DFT results

compound & symmetry & case & theory & result \\
\hline
Ba$_{3}$Lu$_{2}$S$_{6}$ & I4/mmm & - & DFT-r2SCAN & calculated lowest direct bandgap 1.855 eV \\
AuCl$_{3}$ & P2$_{1}$/c & -1.5% [100] uniaxial strain & evGW0@r2SCAN & calculated lowest direct bandgap 4.086 eV \\
Cu$_{2}$ZnSiS$_{2}$Se$_{2}$ & P1 & - & DFT-r2SCAN & calculated lowest direct bandgap 1.565 eV \\
ordered KTa$_{0.75}$Nb$_{0.25}$O$_{3}$ & Im-3m & ε$_{biax}$ = +1% in the (111) plane & DFT-HSE06 & calculated lowest direct bandgap 3.279 eV; strain energy per atom 2.810 meV/atom; average in-plane stress (tensile positive) 3.778 GPa \\
CIN & R3m & - & HSE06+D3 & calculated lowest direct bandgap 5.850 eV \\
AgGa$_{2}$PSe$_{2}$ & I-4m2 & ε$_{biax}$ = +0.5% in the (001) plane & DFT-HSE06 & calculated lowest direct bandgap 1.285 eV; strain energy per atom 0.295 meV/atom; average in-plane stress (tensile positive) 0.439 GPa \\
AuGaS2 & I-42d & - & DFT-HSE06 & calculated lowest direct bandgap 1.088 eV; median of the optical transition energies 6.262 eV \\
RbYIn$_{2}$Br$_{6}$ & R3 & ε$_{biax}$ = -1.6% in the (10-10) plane & revPBE0 & calculated lowest direct bandgap 5.010 eV \\
BeCd$_{3}$TeS$_{3}$ & Amm2 & - & DFT-HSE06 & calculated lowest direct bandgap 2.021 eV; median of the optical transition energies 6.632 eV \\
SO$_{2}$ & P4$_{2}$/mbc & - & Hartree-Fock & calculated lowest direct bandgap 14.38 eV \\
C$_{6}$H$_{8}$O$_{4}$ & P1 & at p = 1 GPa & DD-r2SCANH & calculated lowest direct bandgap 7.146 eV \\
NaGaO2 & R-3m & on the lattice of AgGaO2 & DFT-HSE06 & calculated lowest direct bandgap 2.898 eV \\